Simulation summary

According to transition-state theory on optB88-vdW//r2SCAN+rVV10, HfCl4 adsorbed on a full inhibitor layer of (dimethylamino)trimethylsilane (bound by SiMe3(NMe2) → SiC3H9* + C2H6N*; 1.2 per nm²), less one molecule per cell, on 0.50 ML O/W(110) in the (2×1) phase (3-fold hollow sites) (1.70 nm² cell, gas at 10 Pa) (remark: not checked against measurements; with estimated vibrations) has a log10 of the equilibrium site occupancy (fraction of sites) by the intact molecule at 250 °C, neglecting reactions of 0.0.
According to transition-state theory on r2SCAN+rVV10, HfCl4 adsorbed on a full inhibitor layer of aniline (bound by aniline + OH* → C6H6N* + H2O; 4.6 per nm²) on surface-hydroxylated (-111)-oriented monoclinic HfO2 carrying 2.3 terminally bound and 2.3 bridged OH per nm² (1.31 nm² cell, gas at 10 Pa) (remark: not checked against measurements; with estimated vibrations) has a log10 of the equilibrium site occupancy (fraction of sites) by the intact molecule at 250 °C, neglecting reactions of -9.8.